harmonic transition-state theory on RPBE//rev-vdW-DF2 run on AlH(CH3)2* → AlH(CH3)* + CH3* over Al3Sc(111) terminated by Al and Sc, I precoverage 5.2 nm⁻², in-plane cell area 1.16 nm² (remark: only an estimate, as no saddle converged) finished: log10 of the reverse rate constant in s⁻¹ at 300 °C, per site at unit coverages = 3.4, log10 of the unblocked reaction probability per gas-surface encounter at 300 °C (no blocking by the layer) = -14.5
r²SCAN run on AuSn (space group P63/mmc, #194), cleavage on the (0001) plane, NiAs prototype, cleavage through the 1.40 Å interlayer gap, complementary Sn and Au terminations (remark: not checked against measurements; the clean faces are a reconstruction, which may need heat to form) finished: Griffith work of fracture after relaxation in a 1×1 in-plane cell (both fracture surfaces together) = 1.245 J m⁻²
PBEsol ΔSCF on r2SCAN+rVV10 geometries run on fluorinated wurtzite ZnO(10-10), with 11.9 F per nm², B atom (in B2H6; bonded to 4 H) of reacted B2H6 (rearranged), coverage 0.75 per nm² (remark: not checked against measurements; the surface is metastable, as it has a lower form; other products may be lower) finished: B 1s XPS chemical shift referenced to the B atom bonded to B and 4 H in the free B2H6 molecule = -2.08 eV
PBEsol ΔSCF on r2SCAN+rVV10 geometries run on uncovered (110) face of molybdenum, C atom (bonded to 3 H and Pt, and to Mo of the surface; one of 2 alike) of intact adsorbed Pt(MeCp)Me3, at a coverage of 0.89/nm² (remark: its lab check passed, but had no case like this; partly dissociated, with a bond stretched by over 18%) finished: C 1s BE (vs. EF, one-point calibration to experiment) = 284.09 eV
r2SCAN ΔSCF on r2SCAN+rVV10 geometries run on unpassivated germanium (100) in the p(2×2) tilted-dimer structure, C atom (in C5H5; bonded to H and 2 C; C-C 1.41 to 1.45 Å; one of 2 alike) of the adsorbed product of the step MgCp2 → Mg(C5H5)* + C5H5*, at a coverage of 0.78/nm² (remark: not checked against measurements; the product may have lower forms) finished: ΔBE(C 1s) vs. C bonded to H, 2 C and Mg in MgCp2(g) = -0.61 eV, initial-state effect on the C 1s BE shift relative to the C atom bonded to H, 2 C and Mg in MgCp2 vapor = 1.53 eV, core-hole screening (final-state) term of the C 1s shift relative to C bonded to H, 2 C and Mg in gaseous bis(cyclopentadienyl)magnesium = -2.14 eV
RPBE//rev-vdW-DF2 run on reaction Ti(N(CH3)2)3Cp(g) + 8 Al(CH3)2Cl(g) + 9/2 H2(g) → Al3Ti(s) + AlCp(g) + 4 Al(CH3)Cl2(g) + 3 HCN(g) + 15 CH4(g) (remark: this method missed its lab check, putting depositions too far uphill) finished: ΔE_rxn (electronic) = -4.25 eV, ΔG_rxn (200 °C, each gas at 1 bar) = -9.07 eV, ΔG_rxn (300 °C, each gas at 1 bar) = -10.10 eV, ΔG_rxn (400 °C, each gas at 1 bar) = -11.10 eV
HSE06 ΔSCF on r2SCAN geometries run on monoclinic ZrO2 (space group P21/c), Nb on Zr's site next to a vacancy of Zr, charge -3, atom: Nb with 7 O at 1.81 to 2.40 Å, part of the defect (remark: such values missed their lab check, which had only other elements) finished: Nb 3d binding energy minus that of niobium substituting for zirconium in charge state +1 = -1.18 eV
HSE06 run on interstitial In near the a-SiO2/a-InGaZnO4 interface (model 2), 5.1 Å into the amorphous InGaZnO4 from interface 1, bonded to 5 O at charge +3 (remark: one site in one model; the defect moves or rebonds away from this site) finished: total spin magnetic moment (q = +3) = 0.00 μB, length of the shortest bond formed by the In atom, with O, charge state +3 = 2.067 Å, IAO charge of the In atom, charge state +3 = 1.24 e
HSE06 run on ordered GeSe0.75S0.25 (space group P-1, #2), Ti_Ge center, ordered alloy, host site 2i (neighbors: 1 × S, 2 × Se, ⟨d⟩ = 2.53 Å) (remark: a charge may not be stable; a further charge may be stable; this method missed its lab check) finished: minimum stable charge q_min = -2 e
r²SCAN run on GaN (P63mc) with Sn on 1.39% of the N sites (6.1×10²⁰ cm⁻³), periodic array of neutral dopants, at the undoped r2SCAN lattice, no spin-orbit coupling (remark: not checked against measurements) finished: Ω_cell × rms hole–dopant matrix element Mkk′ for k and k′ 0.40 Å⁻¹ apart at 0.08 eV from the band edge = 67 eV Å³
r2SCAN+rVV10 run on W adatom (single) on W(110), top layer W_3Cr in composition (remark: not checked against measurements; the slab's magnetism may be an artefact; the added element's arrangement is assumed) finished: Ea for hopping along the fast-diffusion direction = 1.378 eV
HSE06+D3(BJ)//r2SCAN+rVV10 run on Re_4 on hydroxylated α-Al2O3(0001) (15.3 bridging OH nm⁻²), lowest-lying isomer found, unreacted with the support (remark: the same calculation in r2SCAN+rVV10 missed its lab check; the flat form isn't level) finished: island binding energy per atom with respect to well-separated adatoms (> 0 if bound) = 2.41 eV, average energy per atom needed to remove all atoms of the cluster from the surface to vacuum as free atoms = 3.23 eV, energy required to break up into separate 2- and 2-atom clusters on the surface = 4.61 eV
LAK on r2SCAN geometries run on In-Ga-Zn oxide (amorphous, 4:1:1 metal atomic ratio), O atom (bonded to 3 In and 1 Zn; 3.95 Å from the defect) at an O vacancy with one H 4.1 Å away (charge -1; as H on metal; the missing O was bonded to 3 In and 1 Ga; the metals nearest to the vacant site are In at 1.6 Å, In at 1.7 Å, In at 2.5 Å, In at 3.3 Å and In at 3.4 Å) (remark: such values missed their lab check; a learned potential made the glass; it may ionize in a larger cell; metals trap two of the electrons, and in HSE06 such forms are almost never as stable as charge +1) finished: ¹⁷O quadrupolar coupling constant C_Q = 2.82 MHz
HSE06 run on cubic Sc2O3 (space group Ia-3), interstitial Ta (remark: a lower state may be missing; spin-orbit coupling matters here, and is left out; less sure for a partly filled d or f shell; an unsure finite-size correction; the host's gap may be too narrow; this method missed its lab check) finished: (5+/4+) thermodynamic transition level above the valence band edge = 2.73 eV, (5+/4+) thermodynamic transition level below the conduction band edge = 2.98 eV
HISS run on single O vacancy near where Al2O3 meets the In-terminated (001) face of InP, 3.5 Å into the amorphous Al2O3 from interface 1, the upper cation-terminated (001) face of InP against Al2O3, at a site bonded to 3 Al (remark: one site in one model; one charge is only metastable; includes a wider rearrangement of the stack; a lower structure may be missing; the same calculation in HSE06 missed its lab check) finished: defect transition level (+2/+1) above EV of InP = 2.72 eV, defect transition level (+2/0) above EV of InP = 1.90 eV
PBEsol on HSE06 geometries run on zircon-type hafnium(IV) silicate, Ni_Hf center, charge 0, spin 1, about C1 symmetry, nucleus: O with 1 Si at 1.61 Å, 1 Ni at 2.02 Å and 1 Hf at 2.08 Å, 2.02 Å from the atom with the most spin finished: isotropic part of the ¹⁷O hyperfine tensor = -21.1 MHz, uniaxial hyperfine constant b of the oxygen-17 nucleus (A∥ = a + 2b) = -8.25 MHz, eQV_zz/h at the ¹⁷O nucleus = -2.58 MHz, site spin magnetisation (Voronoi-cell integration) = 0.088 electrons